DFT results

zinc-blende InP [F-43m], Cd on In's site, charge -1, no free-carrier scattering, 1e20 defects/cm³ by PBEsol (partly with r2SCAN force constants) + T-matrix and Boltzmann transport (remark: the same calculation in r2SCAN missed its lab check on dopants that give free carriers; the defect's scattering is probably a little low) => mean defect scattering rate of 0.5 THz phonons 0.0076 ns⁻¹, mean defect scattering rate of 1 THz phonons 0.22 ns⁻¹, mean defect scattering rate of 1.5 THz phonons 6.1 ns⁻¹, mean defect scattering rate of 2 THz phonons 17 ns⁻¹, mean defect scattering rate of 3 THz phonons 1.0 ns⁻¹
3C-SiC, barium-for-silicon substitution, charge +2, 4 unpaired electrons, no free-carrier scattering, 1e20 defects/cm³ by HSE06 (partly with r2SCAN force constants) + T-matrix and Boltzmann transport (remark: the same calculation in r2SCAN missed its lab check on dopants that give free carriers; the defect's scattering is probably a little low; leaves out scattering by the defect's spin or reorientation) => mean defect scattering rate of 2 THz phonons 5.9 ns⁻¹, mean defect scattering rate of 3 THz phonons 1100 ns⁻¹, mean defect scattering rate of 4 THz phonons 78 ns⁻¹, mean defect scattering rate of 6 THz phonons 50 ns⁻¹, mean defect scattering rate of 8 THz phonons 120 ns⁻¹, mean defect scattering rate of 12 THz phonons 110 ns⁻¹
GaAs, sodium interstitial defect, charge +1, no free-carrier scattering, 1e20 defects/cm³ by PBEsol (partly with r2SCAN force constants) + T-matrix and Boltzmann transport (remark: the same calculation in r2SCAN missed its lab check on dopants that give free carriers; the defect's scattering is probably a little low) => mean defect scattering rate of 0.5 THz phonons 0.014 ns⁻¹, mean defect scattering rate of 1 THz phonons 0.32 ns⁻¹, mean defect scattering rate of 1.5 THz phonons 3.3 ns⁻¹, mean defect scattering rate of 2 THz phonons 28 ns⁻¹, mean defect scattering rate of 3 THz phonons 64 ns⁻¹, mean defect scattering rate of 4 THz phonons 36 ns⁻¹
alpha-Ga2O3 [R-3c], Hf on Ga's site, charge +1, no free-carrier scattering, 1e20 defects/cm³ by r2SCAN + T-matrix and Boltzmann transport (remark: this method missed its lab check on dopants that give free carriers; the defect's scattering is probably a little low) => mean defect scattering rate of 1.5 THz phonons 1.2 ns⁻¹, mean defect scattering rate of 2 THz phonons 5.8 ns⁻¹, mean defect scattering rate of 3 THz phonons 150 ns⁻¹, mean defect scattering rate of 4 THz phonons 82 ns⁻¹, mean defect scattering rate of 6 THz phonons 57 ns⁻¹, mean defect scattering rate of 8 THz phonons 99 ns⁻¹
InAs, calcium-for-indium substitution, charge -1, no free-carrier scattering, 1e20 defects/cm³ by r2SCAN + T-matrix and Boltzmann transport (remark: this method missed its lab check on dopants that give free carriers; the defect's scattering is probably a little low; the host's gap nearly or wholly closes in this functional) => mean defect scattering rate of 0.5 THz phonons 0.41 ns⁻¹, mean defect scattering rate of 1 THz phonons 22 ns⁻¹, mean defect scattering rate of 1.5 THz phonons 67 ns⁻¹, mean defect scattering rate of 2 THz phonons 33 ns⁻¹
ZnInGaO4 [R3m, no. 160], sulfur-for-oxygen substitution, ordered model, (1 Ga + 3 Zn)-coordinated O site, neutral, 1e20 defects/cm³ by r2SCAN + T-matrix and Boltzmann transport (remark: this method missed its lab check; the real, disordered material conducts heat much less well) => mean defect scattering rate of 0.5 THz phonons 0.0047 ns⁻¹, mean defect scattering rate of 1 THz phonons 0.092 ns⁻¹, mean defect scattering rate of 1.5 THz phonons 0.79 ns⁻¹, mean defect scattering rate of 2 THz phonons 7.3 ns⁻¹, mean defect scattering rate of 3 THz phonons 51 ns⁻¹, mean defect scattering rate of 4 THz phonons 40 ns⁻¹
cubic diamond (C), niobium substitutional, charge +1, Nb relaxed off the site, no free-carrier scattering, 1e20 defects/cm³ by PBEsol (partly with r2SCAN force constants) + T-matrix and Boltzmann transport (remark: the same calculation in r2SCAN missed its lab check on dopants that give free carriers; from a small supercell, whose images affect the defect strongly) => mean defect scattering rate of 4 THz phonons 4.4 ns⁻¹, mean defect scattering rate of 6 THz phonons 100 ns⁻¹, mean defect scattering rate of 8 THz phonons 660 ns⁻¹, mean defect scattering rate of 12 THz phonons 96 ns⁻¹, mean defect scattering rate of 16 THz phonons 160 ns⁻¹, mean defect scattering rate of 24 THz phonons 160 ns⁻¹
zinc blende AlP, germanium-for-aluminum substitution, charge +1, no free-carrier scattering, 1e20 defects/cm³ by PBEsol (partly with r2SCAN force constants) + T-matrix and Boltzmann transport (remark: the same calculation in r2SCAN missed its lab check on dopants that give free carriers; the defect's scattering is probably a little low) => mean defect scattering rate of 1 THz phonons 0.14 ns⁻¹, mean defect scattering rate of 1.5 THz phonons 0.85 ns⁻¹, mean defect scattering rate of 2 THz phonons 3.7 ns⁻¹, mean defect scattering rate of 3 THz phonons 45 ns⁻¹, mean defect scattering rate of 4 THz phonons 49 ns⁻¹, mean defect scattering rate of 6 THz phonons 23 ns⁻¹
GaP, sulfur-for-phosphorus substitution, charge +1, no free-carrier scattering, 1e20 defects/cm³ by PBEsol (partly with r2SCAN force constants) + T-matrix and Boltzmann transport (remark: the same calculation in r2SCAN missed its lab check on dopants that give free carriers; the defect's scattering is probably a little low) => mean defect scattering rate of 0.5 THz phonons 0.0011 ns⁻¹, mean defect scattering rate of 1 THz phonons 0.022 ns⁻¹, mean defect scattering rate of 1.5 THz phonons 0.19 ns⁻¹, mean defect scattering rate of 2 THz phonons 1.6 ns⁻¹, mean defect scattering rate of 3 THz phonons 16 ns⁻¹
zinc-blende GeSi [F-43m], Be on Ge's site, ordered model, charge -2, no free-carrier scattering, 1e20 defects/cm³ by r2SCAN + T-matrix and Boltzmann transport (remark: this method missed its lab check on dopants that give free carriers; the real, disordered material conducts heat much less well) => mean defect scattering rate of 0.5 THz phonons 0.010 ns⁻¹, mean defect scattering rate of 1 THz phonons 0.16 ns⁻¹, mean defect scattering rate of 1.5 THz phonons 0.77 ns⁻¹, mean defect scattering rate of 2 THz phonons 2.5 ns⁻¹, mean defect scattering rate of 3 THz phonons 17 ns⁻¹, mean defect scattering rate of 4 THz phonons 58 ns⁻¹
zinc blende BN, tungsten-for-boron substitution, charge +1, 2 unpaired electrons, no free-carrier scattering, 1e20 defects/cm³ by r2SCAN + T-matrix and Boltzmann transport (remark: this method missed its lab check on dopants that give free carriers; the defect's scattering is probably a little low; leaves out scattering by the defect's spin or reorientation) => mean defect scattering rate of 3 THz phonons 56 ns⁻¹, mean defect scattering rate of 4 THz phonons 1000 ns⁻¹, mean defect scattering rate of 6 THz phonons 48 ns⁻¹, mean defect scattering rate of 8 THz phonons 46 ns⁻¹, mean defect scattering rate of 12 THz phonons 82 ns⁻¹, mean defect scattering rate of 16 THz phonons 120 ns⁻¹
ZnO, boron-for-zinc substitution, charge +1, no free-carrier scattering, 1e20 defects/cm³ by PBEsol (partly with r2SCAN force constants) + T-matrix and Boltzmann transport (remark: the same calculation in r2SCAN missed its lab check on dopants that give free carriers; the defect's scattering is probably a little low; the longest shear waves are probably too slow) => mean defect scattering rate of 0.5 THz phonons 0.063 ns⁻¹, mean defect scattering rate of 1 THz phonons 0.71 ns⁻¹
MgO, boron-for-magnesium substitution, charge -1, B relaxed off the site, no free-carrier scattering, 1e20 defects/cm³ by r2SCAN + T-matrix and Boltzmann transport (remark: this method missed its lab check on dopants that give free carriers; the defect's scattering is probably a little low) => mean defect scattering rate of 2 THz phonons 1.1 ns⁻¹, mean defect scattering rate of 3 THz phonons 7.8 ns⁻¹, mean defect scattering rate of 4 THz phonons 50 ns⁻¹, mean defect scattering rate of 6 THz phonons 180 ns⁻¹, mean defect scattering rate of 8 THz phonons 170 ns⁻¹, mean defect scattering rate of 12 THz phonons 210 ns⁻¹
AlN, phosphorus-for-aluminum substitution, neutral, 1e20 defects/cm³ by HSE06 (partly with r2SCAN force constants) + T-matrix and Boltzmann transport (remark: the same calculation in r2SCAN missed its lab check) => mean defect scattering rate of 2 THz phonons 2.8 ns⁻¹, mean defect scattering rate of 3 THz phonons 29 ns⁻¹, mean defect scattering rate of 4 THz phonons 240 ns⁻¹, mean defect scattering rate of 6 THz phonons 110 ns⁻¹, mean defect scattering rate of 8 THz phonons 120 ns⁻¹, mean defect scattering rate of 12 THz phonons 120 ns⁻¹
Ge, tellurium substitutional, charge +2, no free-carrier scattering, 1e20 defects/cm³ by r2SCAN + T-matrix and Boltzmann transport (remark: this method missed its lab check on dopants that give free carriers) => mean defect scattering rate of 0.5 THz phonons 0.019 ns⁻¹, mean defect scattering rate of 1 THz phonons 0.41 ns⁻¹, mean defect scattering rate of 1.5 THz phonons 4.5 ns⁻¹, mean defect scattering rate of 2 THz phonons 45 ns⁻¹, mean defect scattering rate of 3 THz phonons 23 ns⁻¹, mean defect scattering rate of 4 THz phonons 17 ns⁻¹
cubic BAs [F-43m, no. 216], aluminum-for-boron substitution, neutral, 1e20 defects/cm³ by r2SCAN + T-matrix and Boltzmann transport (remark: this method missed its lab check) => mean defect scattering rate of 1.5 THz phonons 0.16 ns⁻¹, mean defect scattering rate of 2 THz phonons 0.54 ns⁻¹, mean defect scattering rate of 3 THz phonons 4.7 ns⁻¹, mean defect scattering rate of 4 THz phonons 80 ns⁻¹, mean defect scattering rate of 6 THz phonons 60 ns⁻¹, mean defect scattering rate of 8 THz phonons 29 ns⁻¹